Computed values

Crystal & Symmetry & Case & Theory & Remark & Defect formation energy E^f for a mid-gap Fermi level [eV] & Most stable charge state with the Fermi level at midgap [e] & Defect formation energy of the +1 charge state for E$_F$ at the valence band edge [eV] \\
\hline
rock-salt PbSe & Fm$\bar{3}$m & iridium atom occupying a lead lattice site, each chemical potential set to the energy per atom of the pure element & HSE06 & a hybrid suits this metal reservoir poorly; not checked against measurements & 1.95 & 1 & 1.59 \\